Task: estimate the PBE0-D3(BJ)/SMD//B3LYP-D4 with no outer waters result for the aqueous conversion of [Hf(C2H2O3)(OH)2(H2O)3] (pentagonal bipyramidal, singlet, ligand bound by 1 alcohol O and 1 carboxyl O) to [Hf(C2H3O3)(OH)3(H2O)] (octahedral, singlet, ligand bound by 1 alcohol OH and 1 carboxyl O, protonated at coordinated alcohol O) (balanced by liquid water; ligand, in any protonation state: glycolate) (remark: not checked against measurements).
Answer: change in standard Gibbs free energy at 25 °C -17.6 kJ mol⁻¹

Q: What does unimolecular rate theory on PBE0-D3(BJ) give for gaseous cyclo[CH(CH(CH3)2)CH2CH2CH(CH3)CH2CH2] (10 Pa partial pressure, N2 buffer gas at 100 Pa) (remark: the same calculation in ωB97M-V missed its lab check on main-group rates; faster routes may be missing)?
A: The log10 of an upper bound on the total one-step unimolecular decomposition rate in s⁻¹ at 100 °C is -24.0, the log10 of an upper bound on the total one-step unimolecular decomposition rate in s⁻¹ at 200 °C is -14.4, the log10 of an upper bound on the total one-step unimolecular decomposition rate in s⁻¹ at 300 °C is -8.1, the log10 of an upper bound on the total one-step unimolecular decomposition rate in s⁻¹ at 400 °C is -3.7 and the T(k_tot,upper = 0.01 s⁻¹) for one-step unimolecular decomposition is 450 °C.

Task: estimate the RPBE//rev-vdW-DF2 result for Ti(NH2)I2(ad) → Ti(HI)(NH)I(ad) on TiN(100) (N/Ti-terminated) (remark: this method puts whole depositions too far uphill).
Answer: reaction energy at infinite separation of the adsorbed species 2.04 eV

Task: estimate the PBEsol result for diffusion of interstitial As in alpha-quartz GeO2 (P3_121) (path: the lowest for long-range travel along one line, charge +3) (remark: a rival form or path lies close; not checked against measurements).
Answer: volume of migration, defined as +∂Em/∂p -7.0 Å^3, strain derivative of the migration barrier for biaxial strain in the (001) plane (tensile positive) 30 meV/%, lowest (signed) strain coefficient of the migration energy among orientations, under uniaxial tension along [100] -16 meV/% and largest (most positive) strain coefficient of the migration energy among orientations, under uniaxial tension along [100] 51 meV/%